r2SCAN gives alpha-Nb2C (001) (space group Pnma, no. 62) (outermost layer a half layer of Nb, subsurface C, C and 4 Nb) a Δz of surface Nb (positive away from the slab center) of -0.14 Å.

r2SCAN with HSE06 band edges gives substitutional Mg on the Ga site (MgGa) in Ga2Ba4O7 (space group P2_1/c, no. 14) (site 4e at 0.07 0.07 0.2) a (+/−) charge transition level above the VBM of 1.35 eV and a (+/−) charge transition level below the CBM of 3.69 eV.

r2SCAN gives GaAu2MgSr (112) (space group I-4m2, no. 119) (outermost layer Au, subsurface SrMgGa) a specific surface energy of 0.73 J/m2.

HSE06 predicts that a H interstitial (H_i) in MgCa2As2 (space group Cmc2_1, no. 36) has a (+/−) charge transition level above the VBM of 0.93 eV and a (+/−) charge transition level below the CBM of 0.97 eV.

r2SCAN with HSE06 band edges gives interstitial S in Zn3SeS2 (space group Cc) (in the growth that favours it most) an E_form (EF at midgap) of 2.70 eV.

r2SCAN gives a neutral missing S atom (VS) in Nb21S8 (space group I4/m, no. 87) (site 8h at 0.06 0.14 0, S-rich) a formation energy before relaxation of 3.89 eV and a change in total magnetization of 0.0 μB.

r2SCAN with HSE06 band edges predicts that a missing Ti atom (VTi) in Ti3WP6O24 (space group R3, no. 146) (site 3a at 0 0 0.22) (remark: further charges may be stable) has a (3+/2+) charge transition level above the VBM of 1.15 eV, a (3+/2+) charge transition level below the CBM of 2.79 eV, a (2+/+) charge transition level above the VBM of 1.18 eV, a (2+/+) charge transition level below the CBM of 2.75 eV, a (0/−) charge transition level above the VBM of 1.55 eV and a (0/−) charge transition level below the CBM of 2.38 eV.

r2SCAN+rVV10 with HSE06 band edges predicts that S vacancy in MgHgCd2S4 (space group I-42m) has a (2+/0) charge transition level above the VBM of 1.00 eV and a (2+/0) charge transition level below the CBM of 1.21 eV.

r2SCAN predicts that Fe10Si (010) (space group C2/m, no. 12) (outermost layer Fe10Si, subsurface Fe10Si) has a specific surface energy of 2.45 J/m2.

HSE06 gives Mo2RuS4 (001) (space group P-1, no. 2) (outermost layer S, subsurface S and Ru, from the bulk band edges) a conduction band minimum below the vacuum level of 4.73 eV.

r2SCAN predicts that a dilute O solute on N's site in Cr3PdN (space group P-4m2) (remark: with a chemical potential of -1.72 eV for the replaced atom) has a solution energy referenced to the solute's elemental chemical potential of -3.57 eV.

r2SCAN predicts that a substitutionally disordered alloy of Bi0.125Y0.875VO4 (space group I4_1/amd, no. 141) has a volume per atom of 13.4 Å³/atom.

r2SCAN gives Cu2AgSbS4 (space group I-42m, no. 121) a Fermi-level density of states g(EF) in the presence of SOC of 0.003 per eV per atom.

r2SCAN+rVV10 predicts that In and Te on each other's sites in In(TeO3)Cl (space group P21/c) (charge: 0) has a total energy change on exchanging the positions of two nearby atoms of 2.36 eV.

r2SCAN+rVV10 gives the (001) surface of Ba2SiTe4 (space group P21/m) (ending in Ba over Te) a direction-averaged surface stress (tensile positive) of 0.3 N/m.

r2SCAN gives SrAl2O7B2 (01-18) (space group R-3c, no. 167) (outermost layer O, subsurface Al) a specific surface energy of 0.81 J/m2.